AlAu (No. 129) by DFT (r2SCAN) => lattice constant a 3.566 Å, lattice constant c 5.261 Å, density 11.12 g/cm³, mean distance to the nearest neighbour 2.567 Å [observed: AlAu (distorted MnP (B31) type, P21/m): density 11 g/cm³ (X-ray density, Guinier X-ray diffraction)]
La2Zr2O7 (C2/m) by DFT (r2SCAN) => lattice constant a 7.188 Å, lattice constant b 10.04 Å, lattice constant c 5.651 Å, density 4.738 g/cm³, mean distance to the nearest neighbour 2.058 Å, β of the conventional cell 100.5 ° [observed: La2Zr2O7 (pyrochlore, Fd-3m): density 6.05 g/cm³ (ceramic, theoretical X-ray density, XRD lattice constant)]
Co₃GaSc₂ (No. 166), -1% uniaxial strain parallel to [11̄00] by DFT (r2SCAN) => lattice constant a 4.971 Å, lattice constant c 11.54 Å, density 6.747 g/cm³, mean distance to the nearest neighbour 2.533 Å, shortest distance from Ga to its first shell of neighbours 2.402 Å, longest distance from Ga to its first shell of neighbours 2.402 Å
BrTeTl₃ (No. 12) by hybrid DFT (HSE06) => lattice constant a 12.57 Å, lattice constant b 4.612 Å, lattice constant c 13.53 Å, density 7.117 g/cm³, mean distance to the nearest neighbour 3.222 Å, β of the conventional cell 102.5 °
Al₄N₃P (No. 156) by DFT (r2SCAN) => lattice constant a 3.272 Å, lattice constant c 10.76 Å, density 3.011 g/cm³, mean distance to the nearest neighbour 1.943 Å, shortest distance from Al to its first shell of neighbours 1.894 Å, longest distance from Al to its first shell of neighbours 1.962 Å
BCo₂ScSi (No. 107) by DFT (r2SCAN) => lattice constant a 3.617 Å, lattice constant c 8.870 Å, density 5.775 g/cm³, mean distance to the nearest neighbour 2.214 Å
Al₃CuNbTa (No. 160) by DFT (r2SCAN) => lattice constant a 5.115 Å, lattice constant c 11.89 Å, density 7.737 g/cm³, mean distance to the nearest neighbour 2.609 Å, shortest distance from Ta to its first shell of neighbours 2.888 Å, longest distance from Ta to its first shell of neighbours 3.142 Å
Al₂GaN₃ (No. 44), -1% biaxial strain parallel to (001) by DFT (r2SCAN) => lattice constant a 3.090 Å, lattice constant b 9.271 Å, lattice constant c 4.455 Å, density 4.312 g/cm³, mean distance to the nearest neighbour 1.890 Å, shortest distance from N to its first shell of neighbours 1.878 Å
ordered Mg₀.₅Zn₀.₅S (No. 115), +1% biaxial strain parallel to (001) by DFT (r2SCAN) => lattice constant a 3.935 Å, lattice constant c 5.467 Å, density 3.017 g/cm³, mean distance to the nearest neighbour 2.378 Å, shortest distance from Zn to its first shell of neighbours 2.359 Å, longest distance from Zn to its first shell of neighbours 2.359 Å
ordered GaAs₀.₈Sb₀.₂ (No. 160) by DFT (r2SCAN) => lattice constant a 4.075 Å, lattice constant c 49.94 Å, density 5.342 g/cm³, mean distance to the nearest neighbour 2.468 Å, shortest distance from Ga to its first shell of neighbours 2.445 Å, longest distance from Ga to its first shell of neighbours 2.644 Å
Ge3Sn6C (R3m), at 6 GPa by DFT (r2SCAN) => lattice constant a 4.115 Å, lattice constant c 51.51 Å, density 6.214 g/cm³, mean distance to the nearest neighbour 2.441 Å, shortest distance from C to its first shell of neighbours 2.155 Å, longest distance from C to its first shell of neighbours 2.155 Å
LaLi₂Te₄Y (No. 10) by DFT (r2SCAN) => lattice constant a 7.549 Å, lattice constant b 4.457 Å, lattice constant c 7.726 Å, density 5.109 g/cm³, mean distance to the nearest neighbour 3.086 Å, β of the conventional cell 109.9 °